VMo4 in C2/m, No. 12, (100) face, 18.9 Å slab
functional: DFT-PBEsol
surface energy: 3.24 J/m²

CaIr2B2 in Fddd, No. 70, (010) face, 4.6 Å slab
functional: r2SCAN+SOC
surface energy: 1.91 J/m²

V4Cr in R-3m, No. 166, (10-11) face, 13.8 Å slab
functional: DFT (LDA)
remark: doubtful: it includes the strain energy of another functional's geometry
surface energy: 3.20 J/m²

La2PtGa in P2_1/m, No. 11, (100) face, 5.7 Å slab
functional: DFT-HSE06
remark: doubtful: it includes the strain energy of another functional's geometry
surface energy: 0.75 J/m²

PbFe2SnO6 in Pmn2_1, No. 31, (010) face, 11.0 Å slab
functional: DFT-PBEsol
remark: not the ground state
surface energy: 0.49 J/m²

Ti3Pd4In2 in P-3m1, No. 164, (10-10) face, 3.8 Å slab
functional: DFT-HSE06
remark: doubtful: it includes the strain energy of another functional's geometry
surface energy: 1.51 J/m²

TaNb2Ru5 in Pbam, No. 55, (100) face, 5.4 Å slab
functional: HISS
remark: doubtful: it includes the strain energy of another functional's geometry
surface energy: 3.39 J/m²

triclinic CuWO4 in P-1, No. 2, (110) face, 6.9 Å slab
functional: DFT-HSE06
remark: not the ground state
surface energy: 0.70 J/m²

Li2PtH6 in Fm-3m, (111) surface, 15.3 Å film
functional: PET-OMat-S (machine-learned potential)
surface energy: 0.11 J/m²

YCo4Sn6 in I-42m, No. 121, (001) face, 13.9 Å slab
functional: OFR2
remark: doubtful: it includes the strain energy of another functional's geometry
surface energy: 1.09 J/m²

MgLaIrSi2 in I-4m2, No. 119, (100) face, 6.2 Å slab
functional: MACE-MPA-0 (machine-learned potential)
surface energy: 1.29 J/m²

KLiBr2 in Cmcm, (010) surface, 7.2 Å film
functional: DFT-PBEsol
surface energy: 0.23 J/m²

Ta3W in R-3m, No. 166, (0001) face, 4.7 Å slab
functional: EAM (force field)
surface energy: 2.74 J/m²

Ti2Bi in I4/mmm, No. 139, (100) face, 4.1 Å slab
functional: DFT-r2SCAN
remark: doubtful: the cells may differ in a second way, such as a distortion that only some of them made, so their differences needn't come from the stated change
surface energy: 1.32 J/m²

stannite Cu2HgGeTe4 in I-42m, (100) surface, 9.2 Å film
functional: SevenNet-l3i5 (machine-learned potential)
surface energy: 0.34 J/m²

Ta3C2 in R-3c, No. 167, (10-11) face, 9.0 Å slab
functional: DFT-PBEsol
surface energy: 3.65 J/m²